1. (0001)-oriented α-Al2O3 with a hydroxylated surface, 15.3 bridge-bonded OH per nm², reaction O-H* + MgCp2 → O-Mg(C5H5)* + CpH (first ligand exchange), 1.37 nm² cell: ωB97M-V//r2SCAN+rVV10 (remark: r2SCAN+rVV10 missed its lab check on barriers; a higher saddle may lie on the way) reaction barrier, largest energy increase from a minimum to a saddle 0.84 eV
2. β-silicon nitride, Ag interstitial defect, charge 0, spin 1/2, about C3h symmetry, nucleus: Si with 4 N at 1.73 to 1.74 Å, 6.05 Å from the atom with the most spin, mean of 6 alike: r2SCAN on HSE06 geometries (remark: the isotropic part lacks core polarization) isotropic hyperfine interaction with the ²⁹Si nucleus -2.70 MHz, anisotropic HF interaction constant b for ²⁹Si (defined by A∥ = a + 2b) -0.04 MHz
3. Ta [Im-3m], randomly placed Ti atoms on Ta sites, 6.0 per 100 lattice sites, atoms at rest, averaged over directions: r2SCAN + Kubo-Greenwood on PBEsol geometries (remark: spin-orbit coupling, which is left out, would probably raise it) ρ_res 4.2 uOhm cm, residual resistivity per unit defect concentration 0.70 μΩ cm per % of sites
4. solution-phase oxidation by ClO⁻ of the Ge–Si linkage in GeH3–SiH3 (a cluster mimicking SiGe, with water as solvent), 3 further explicit waters, etchant at 1 mol/L, one-step oxidation: DLPNO-CCSD(T)/CBS//B3LYP-D4 plus ωB97M-V/SMD solvation (remark: this method missed its lab check) free energy of the pre-reaction complex with respect to the isolated reactants at 25 °C 32.1 kJ/mol, Gibbs energy of the transition state relative to the separated reactants (Ge-O forms, Si-O forms, Ge-Si breaks and O-Cl breaks, 25 °C) 59.8 kJ/mol, G_rel of the product complex (25 °C, reference: infinitely separated reactants) -372.7 kJ/mol
5. amorphous 1:1:2 indium-gallium-zinc oxide, In atom (bonded to 5 O; to 6 O without the defect; 2.62 Å from the defect) at two interstitial H from a split H2 (charge 0; as one H on metal and a hydroxyl; the metals nearest to either H are Zn at 1.6 Å, Zn at 2.5 Å, In at 2.6 Å, In at 2.6 Å and In at 2.8 Å): r2SCAN meta-GGA (remark: such values missed their lab check, which had only other elements; a learned potential made the glass) ¹¹⁵In C_Q -174 MHz, electric field gradient asymmetry parameter 0.39
6. SrO-terminated (001) face of tetragonal SrTiO3, bare to begin with, after each of 9.9 O per nm² is replaced by 2 F, reaction O(surface) + 2 HF(g) → 2 F(surface) + H2O(g), 1.21 nm² cell: RPBE//r2SCAN+rVV10 (remark: not checked against measurements; a rebuilt layer, which a real surface needn't reach) avg. reaction energy, zero to current coverage -2.30 eV, incremental reaction energy, averaged from 7.4 per nm² up to this coverage -2.32 eV
7. In2O3 (amorphous), O atom (bonded to 4 In; 2.66 Å from the defect) at interstitial H (charge -1; as H on metal; nearest metals In at 1.9 Å, In at 2.1 Å, In at 2.9 Å, In at 3.3 Å and In at 3.4 Å): LAK on r2SCAN geometries (remark: such values missed their lab check; a learned potential made the glass; usually not the lowest form at this charge) ¹⁷O NMR quadrupolar coupling parameter C_Q 1.88 MHz
8. adsorbed PF on the Mo–Si-terminated t-MoSi2(110) surface (t = tetragonal): optB88-vdW//rev-vdW-DF2 (remark: the same calculation in rev-vdW-DF2 missed its lab check) ΔE_f (vs. HF(g), PH3(g), H2(g)) -1.41 eV
9. a single Mg adatom at an A step (with a square microfacet) of Mg(0001): transition-state theory on PBEsol with r2SCAN+rVV10's prefactor (remark: the same calculation in r2SCAN+rVV10 missed its lab check on barriers) step-edge diffusion hop rate per path along the lower side of the step at 25 °C 6.9e+08 s⁻¹, step-edge diffusion hop rate per path along the lower side of the step at 100 °C 3.8e+09 s⁻¹, step-edge diffusion hop rate per path along the lower side of the step at 250 °C 2.7e+10 s⁻¹, step-edge diffusion hop rate per path along the lower side of the step at 400 °C 8.2e+10 s⁻¹
10. the reaction SiI3* → SiI2* + I* on Si-terminated HfSi(210) (axes b < c < a): harmonic transition-state theory on RPBE//rev-vdW-DF2 (remark: an adsorbate has partly split; further bonds break past the saddle) log₁₀ of the forward rate constant k_f (s⁻¹) at 200 °C 12.2, log₁₀ of the forward rate constant k_f (s⁻¹) at 300 °C 12.2, log₁₀ of the forward rate constant k_f (s⁻¹) at 400 °C 12.2
11. GaN:Sr,Si (4.17 and 4.17 cat%, respectively), layered hexagonal structure with the layers fixed flat, stress-free, one quasi-random Ga44Sr2Si2N48 cell: DFT (PBEsol) (remark: not checked against measurements) unit-cell dimension a 3.340 Å, lattice parameter c 4.704 Å
12. β-silicon carbide, Fe-for-C substitution, charge +3, 3 unpaired electrons, Fe relaxed off the site, like an interstitial beside a vacancy, no free-carrier scattering: HSE06 (partly with r2SCAN force constants) + T-matrix and Boltzmann transport (remark: the same calculation in r2SCAN missed its lab check on dopants that give free carriers; the defect's scattering is probably a little low; leaves out scattering by the defect's spin or reorientation; may not be converged in the phonon mesh; rough, as it's largely extrapolated to long waves; from a small supercell, whose images affect the defect strongly) lattice part of the thermal conductivity at 300 K with 1 × 10²¹ defects per cm³ 68.3 W/m·K
13. the reaction Ru(dmpd)2* → Ru(CH3C(CH)CHC(CH2)CH3)(dmpd)* + H* on Ru(0001) precovered with 0.6 dmpd per nm², 1.59 nm² cell, dmpd: 2,4-dimethylpentadienyl: r2SCAN+rVV10//rev-vdW-DF2 (remark: the same calculation in rev-vdW-DF2 missed its lab check on clean surfaces' barriers) activation energy from the adsorbed reactant 0.21 eV, transition-state energy relative to that on the clean surface, both referenced to the gas phase 0.21 eV
14. niobium trialuminide (NbAl3) [I4/mmm], D022 structure, in biaxial tension in (100), equal strains in the plane, free along its normal: r2SCAN meta-GGA (remark: past the first instability in r2SCAN) average in-plane true stress at 10% biaxial strain 17.3 GPa, average in-plane true stress at 11% biaxial strain 17.8 GPa, average in-plane true stress at 12% biaxial strain 17.5 GPa, average in-plane true stress at 14% biaxial strain 5.95 GPa
15. monoclinic gallium(III) oxide, Zn-Hf pair (Zn_Ga–Hf_Ga), in its lowest form at each charge: HSE06 hybrid DFT (remark: the supercell may bias an open shell's anisotropy; not checked against measurements) lowest eigenvalue of the elastic dipole tensor in charge state +1, with the Fermi level at the VBM (positive for lattice expansion) 9.4 eV, P_2 (principal elastic dipole components ordered P_1 ≤ P_2 ≤ P_3, positive = expansive), q = +1, E_F = E_VBM 14.8 eV, highest elastic dipole principal value for the defect with charge +1, Fermi level at the top of the valence band (expansion positive) 15.2 eV
16. the reaction Al(C2H5)2I* → Al(C2H5)2* + I* on Al/Cu-terminated θ-CuAl2(101): rev-vdW-DF2 (remark: this method missed its lab check; no saddle was found on the path; the top lies below the separated reactants or products) maximum energy along the proposed reaction path, relative to the gas-phase reactant -1.66 eV
17. diamond cubic silicon, Te-In pair (Te_Si–In_Si), net spin 0 μB at charge +1 and 1 μB at charge 0: DD-r2SCAN (remark: depends on the cell's size) ΔQ in the one-dimensional configuration coordinate diagram (+1/0) 1.39 amu^½ Å, largest atomic displacement between the +1 and 0 charge states 0.08 Å
18. a-InZnO (In:Zn = 1:1), O atom (bonded to 4 In at 2.13 to 2.40 Å), defect-free, quenched sample 6: HSE06 on r2SCAN geometries (remark: such values missed their lab check; a learned potential made the glass) ¹⁷O NMR quadrupolar coupling parameter C_Q 2.49 MHz
19. alpha-quartz silicon dioxide, Os-for-Si substitution, charge -1, spin 3/2, about C2 symmetry, nucleus: O with 2 Si at 1.60 to 1.62 Å, 4.36 Å from the atom with the most spin, mean of 2 alike: DD-PBE0 on HSE06 geometries isotropic hyperfine interaction with the oxygen-17 nucleus -0.32 MHz, ¹⁷O dipolar hyperfine coupling T (A∥ = a_iso + 2T) -0.14 MHz, ¹⁷O quadrupolar coupling constant C_Q -5.08 MHz, N↑ − N↓ in the atom's Voronoi cell 0.001 electrons
20. a-InZnO (In:Zn = 2:1), O atom (bonded to 3 In and 1 Zn; to 4 In without the defect; 3.25 Å from the defect) at an O vacancy (charge 0; the missing O was bonded to 3 In; nearest metals In at 1.9 Å, In at 2.0 Å, In at 2.5 Å, Zn at 3.0 Å and Zn at 3.1 Å): LAK on r2SCAN geometries (remark: such values missed their lab check; a learned potential made the glass) ¹⁷O NMR quadrupolar coupling parameter C_Q 2.46 MHz
21. wurtzite gallium(III) nitride, F-Al pair (F_N–Al_Ga), charge +1, spin 1/2, about Cs symmetry, nucleus: Ga with 4 N at 1.94 to 1.95 Å, 3.13 Å from the atom with the most spin, mean of 2 alike: HSE06 hybrid DFT (remark: this charge is never the stable one; the isotropic part lacks core polarization) smallest-magnitude principal value of the ⁶⁹Ga hyperfine tensor 50.8 MHz, ⁶⁹Ga principal hyperfine coupling constant (second largest in magnitude) 51.4 MHz, largest-magnitude principal value of the ⁶⁹Ga hyperfine tensor 58.7 MHz
22. cubic yttria [Ia-3], diffusion of interstitial vanadium, path: the lowest for long-range travel, charge +2: DFT (PBEsol) (remark: the supercell may bias an open shell's anisotropy; not checked against measurements) strain derivative of the migration barrier for biaxial strain in the (001) plane (tensile positive), minimum over orientations -86 meV/%, rate of change of the diffusion barrier with equibiaxial tensile strain in the (001) plane, highest value over orientations 14 meV/%, smallest signed change in migration barrier per unit tensile strain over all orientations, uniaxial stress along [110] -87 meV/%, maximum strain derivative of the migration barrier over orientations, uniaxial stress along [110] (tensile strain positive) 66 meV/%
23. Mn adatom on single-layer 1T-HfSe2: DFT (PBEsol) (remark: the same calculation in r2SCAN+rVV10 missed its lab check on barriers; a closer site of lower spin may have been missed) minimum activation energy for surface diffusion by hopping 0.775 eV
24. CoCl2 bulk [R-3m], etch reaction CoCl2(s) + 2 H2O(g) → Co(OH)2(g) + 2 HCl(g): r2SCAN+rVV10 overall reaction energy per atom removed 3.96 eV